formula & space group & system & theory & remark & highest phonon wavenumber at q = 0 (without LO–TO splitting) [cm⁻¹] \\
\hline
FeCo2Mn & P4mm & - & SevenNet-0 (machine-learned potential) & without LO-TO splitting & 341 \\
rock-salt titanium(III) nitride & - & -2% uniaxial strain along [001] & PET-OMat-S (machine-learned potential) & without LO-TO splitting & 542 \\
vacancy-ordered double perovskite rubidium hexaiodoplatinate(IV) & - & +3% biaxial strain in the (001) plane, other dimensions held & PET-MAD-S 1.6+D3(BJ) (machine-learned potential) & without LO-TO splitting & 182 \\
NaLi5Bi2 & P3m1 & - & LDA & without LO-TO splitting & 389 \\